| Crystal | Symmetry | Method | Result | experiment |
|---|---|---|---|---|
| trigonal Ce2CuGa3 | P3m1 | r2SCAN | computed band gap 0.00 eV | - |
| orthorhombic Co47Ga16Sb | Fmm2 | r2SCAN | shear modulus 85 GPa; Young's modulus 220 GPa | - |
| Mg2HgS3 | Cc | evGW0 | computed band gap 3.54 eV | - |
| Mg3BN3 | P4/mmm | r2SCAN | density 2.80 g/cm³; energy above competing phases 65 meV/atom; cohesive energy 4.66 eV/atom | Mg3BN3 (tetragonal, high-pressure phase): density 2.75 g/cm³ |